Q: What does DFT-LDA give for In2ScAlO6 (space group P-6m2)?
A: The formation energy is -2.76 eV/atom.

Task: estimate the r²SCAN result for double perovskite MgBa2TeO6.
Answer: formation energy -2.52 eV/atom

Q: What does TPSS give for In2Si2O7 (space group C2/m) (remark: doubtful: it includes the strain energy of another functional's geometry)?
A: The formation energy is -2.32 eV/atom.

Q: What does PET-OMat-S (machine-learned potential) give for MgHg3SeTe3 (space group P4/mmm)?
A: The formation energy is -0.20 eV/atom.

Task: estimate the GGA-PBE result for NiCu2 (space group Immm) (remark: doubtful: it includes the strain energy of another functional's geometry).
Answer: formation energy 0.04 eV/atom

Task: estimate the DFT-LDA result for HfTiVN3 (space group P3m1).
Answer: formation energy -1.90 eV/atom

Q: What does DFT-LDA give for MgB2Br8 (space group P-3m1) (remark: doubtful: it includes the strain energy of another functional's geometry)?
A: The formation energy is -0.84 eV/atom.

Task: estimate the r2SCAN+rVV10 result for Sr2ZrTiO6 (space group Fm-3m).
Answer: formation energy -3.57 eV/atom

Task: estimate the MS2 result for TaNbVN3 (space group P3m1) (remark: doubtful: it includes the strain energy of another functional's geometry).
Answer: formation energy -1.14 eV/atom

Task: estimate the DFT-LDA result for In3Cu3Sb2 (space group Pmm2).
Answer: formation energy 0.12 eV/atom

Q: What does GGA-PBE give for Ta2NbMoCo8 (space group P3m1)?
A: The formation energy is -0.15 eV/atom.

Q: What does GGA-PBE give for TbNi2Al10 (space group Cmcm)?
A: The formation energy is -0.33 eV/atom.

Task: estimate the r2SCAN+rVV10 result for PbMg5S2Se4 (space group Cm) (remark: doubtful: it includes the strain energy of another functional's geometry).
Answer: formation energy -1.32 eV/atom

Q: What does GGA-PBE give for VMnNiGa (space group P-43m)?
A: The formation energy is -0.29 eV/atom.

Q: What does GGA-PBE give for HfVO4 (space group P-4m2)?
A: The formation energy is -2.67 eV/atom.

Q: What does DFT-LDA give for In2AsSb (space group P-4m2)?
A: The formation energy is -0.13 eV/atom.

Task: estimate the revTPSS result for Sr2IrPdO6 (space group I4/m) (remark: doubtful: it includes the strain energy of another functional's geometry).
Answer: formation energy -1.50 eV/atom

Q: What does DFT-LDA give for SiZrO4 (space group Pmmn)?
A: The formation energy is -3.02 eV/atom.
When SiZrO4 (phase not stated) is measured, the formation enthalpy is -2036 kJ/mol (298 K).

Task: estimate the r²SCAN result for TiCrN2 (space group P-3m1) (remark: doubtful: it includes the strain energy of another functional's geometry).
Answer: formation energy -1.35 eV/atom

Task: estimate the LAK result for Sr2ZrNbO6 (space group P4/mmm) (remark: doubtful: it includes the strain energy of another functional's geometry).
Answer: formation energy -3.31 eV/atom

Task: estimate the GGA-PBEsol result for Ge5C3 (space group P3m1).
Answer: formation energy 1.08 eV/atom

Task: estimate the MACE-MPA-0 (machine-learned potential) result for SnIn2SiO6 (space group I4/m).
Answer: formation energy -1.61 eV/atom

Task: estimate the PW91 result for Mg5Zn3S8 (space group R3m).
Answer: formation energy -1.21 eV/atom

Q: What does RPBE give for Ag2PdBr4 (space group P4/mmm)?
A: The formation energy is -0.26 eV/atom.